ordered Hf0.5Ti0.5SiO4 in Immm was studied in r²SCAN, where its harmonic mean of the directional hole effective masses equals 1.744 mₑ.